Computed values

At the HSE06 level, a (010) thin film of Ba3IrO6 (roughly 12 angstroms thick, using the ordered phase's crystallographic axes, outermost oxygen atoms replaced by selenium) (remark: doubtful) shows an electron affinity of 4.4 eV.

At the r2SCAN+rVV10 level, La2CrAl3 in No. 194 shows a net magnetic moment of 0.6 μB per atom.

According to PBEsol+SOC, MnFe (11-20) in No. 187 (4.9 Å thick film) (remark: doubtful) has a net magnetic moment of 1.0 μB per atom.

At the r2SCAN level, BaMnPF in P4/nmm (remark: doubtful: the average over energy may be far from the value at the Fermi level itself, and can even change the other way) shows a spin polarisation near the Fermi level of -37.70 %.